{"compound": "ZrMo₂O₈ (zirconium molybdenum oxide)", "space_group": "P3̄m1", "system": "(0001) surface, outermost layer O, subsurface Mo, from the bulk band edges", "method": "hybrid DFT (HSE06)", "electron affinity [eV]": 5.31}
{"compound": "4M-YSeF", "system": "electron trapped by its own lattice distortion", "method": "DFT (r2SCAN)", "remark": "no self-trapped carrier was found", "trapping energy [eV]": 0.00}
{"compound": "Mg2CdZnSe4", "space_group": "I-42m", "system": "In on Cd's site", "method": "r2SCAN+rVV10 with HSE06 band edges", "remark": "further charges may be stable", "unpaired electrons (charge +1)": 0.00, "unpaired electrons (charge 0)": 1}
{"compound": "Ti5TaC4", "space_group": "C2/m", "system": "(20-1) surface, ending in Ti over 2 C", "method": "DFT (r2SCAN)", "work function [eV]": 3.53}
{"compound": "IrP₂ (iridium phosphide)", "space_group": "P2₁/c", "system": "Se_P center, site 4e, (x, y, z) = (0.34, 0.62, 0.13), μ limit with the lowest defect E_form", "method": "r2SCAN with HSE06 band edges", "remark": "further charges may be stable", "formation energy with Fermi level in mid gap [eV]": 0.47}
{"compound": "Eu₂Co(SO₄)₂(TeO₃)₂", "space_group": "P1̄", "system": "(010) surface, outermost layer 2 O, subsurface O", "method": "DFT (r2SCAN)", "work function [eV]": 5.34}
{"compound": "monoclinic HfO2", "space_group": "P21/c", "system": "S on O's site next to W on Hf's site", "method": "DFT (r2SCAN)", "remark": "some electrons of S_O–W_Hf(-3) may be the host's own; some electrons of W_Hf(-3) may be the host's own; a level of S_O–W_Hf may be missing", "binding energy (positive if they attract) (S_O(0) + W_Hf(-3) → S_O–W_Hf(-3)) [eV]": 1.63}
{"compound": "GaAl₃O₆ (gallium aluminum oxide)", "space_group": "P1̄", "system": "V_Ga center, growth conditions most conducive to defect formation", "method": "r2SCAN with HSE06 band edges", "remark": "further charges may be stable", "formation energy with Fermi level at valence band top (charge -3) [eV]": 13.39}
{"compound": "LaTaO₄ (lanthanum tantalum oxide)", "space_group": "C2/c", "system": "(010) surface, outermost layer 2 O, subsurface La", "method": "DFT (r2SCAN)", "tensile surface stress averaged over directions [N/m]": 1.1}
{"compound": "HfZrO₄ (hafnium zirconium oxide)", "space_group": "Cmmm", "system": "In_Zr center, growth conditions most conducive to defect formation", "method": "r2SCAN with HSE06 band edges", "remark": "further charges may be stable", "formation energy with Fermi level at valence band top (charge +1) [eV]": 2.20, "formation energy with Fermi level at valence band top (charge 0) [eV]": 1.85, "formation energy with Fermi level at valence band top (charge -1) [eV]": 2.48}
{"compound": "CaTi₄O₈ (calcium titanium oxide)", "space_group": "P1̄", "method": "r2SCAN+U", "volume [Å³ per atom]": 13.3}
{"compound": "YTi₂O₅ (yttrium titanium oxide)", "space_group": "Pmmn", "method": "r2SCAN+U", "nearest neighbours (Ti–O) [Å]": 1.78, "nearest neighbours (Y–O) [Å]": 2.32}